Computed values

Compound & System & Theory & Remark & Result \\
\hline
gaseous RhH(CO)2 & name: dicarbonylhydridorhodium & binary-encounter-Bethe (BEB) theory on Hartree-Fock orbitals with an ωB97M-V threshold & not checked against measurements; Hartree-Fock's electronic state may differ from DFT's & peak electron-impact total ionization cross section (TICS) 11.3 Å²; electron energy E_max at peak ionization cross section 88 eV \\
gaseous VI2 & name: vanadium diiodide & binary-encounter-Bethe (BEB) theory on Hartree-Fock orbitals with an ωB97M-V threshold & not checked against measurements; its ionization threshold is unsure; Hartree-Fock's electronic state may differ from DFT's & peak electron-impact total ionization cross section (TICS) 15.1 Å²; electron energy E_max at peak ionization cross section 52 eV \\
gaseous GaCl(NMe3) & name: chloro(trimethylamine)gallium & binary-encounter-Bethe (BEB) theory on Hartree-Fock orbitals with an ωB97M-V threshold & not checked against measurements & peak electron-impact total ionization cross section (TICS) 16.8 Å²; electron energy E_max at peak ionization cross section 73 eV \\
gaseous N2H4 & name: hydrazine & binary-encounter-Bethe (BEB) theory on Hartree-Fock orbitals with an ωB97M-V threshold & - & peak electron-impact total ionization cross section (TICS) 5.32 Å² \\
gaseous InH(OEt) & name: ethoxohydridoindium & binary-encounter-Bethe (BEB) theory on Hartree-Fock orbitals with an ωB97M-V threshold & not checked against measurements & peak electron-impact total ionization cross section (TICS) 11.4 Å²; electron energy E_max at peak ionization cross section 79 eV \\
gaseous PS & name: phosphorus monosulfide & binary-encounter-Bethe (BEB) theory on Hartree-Fock orbitals with an ωB97M-V threshold & not checked against measurements & peak electron-impact total ionization cross section (TICS) 7.27 Å²; electron energy E_max at peak ionization cross section 58 eV \\
gaseous RhCl(CO) & name: carbonylchlororhodium & binary-encounter-Bethe (BEB) theory on Hartree-Fock orbitals with an ωB97M-V threshold & not checked against measurements; Hartree-Fock's electronic state may differ from DFT's; a ground state's spin is unsure & peak electron-impact total ionization cross section (TICS) 10.8 Å²; electron energy E_max at peak ionization cross section 80 eV \\
gaseous HCO & name: formyl radical & binary-encounter-Bethe (BEB) theory on Hartree-Fock orbitals with an ωB97M-V threshold & - & peak electron-impact total ionization cross section (TICS) 3.34 Å² \\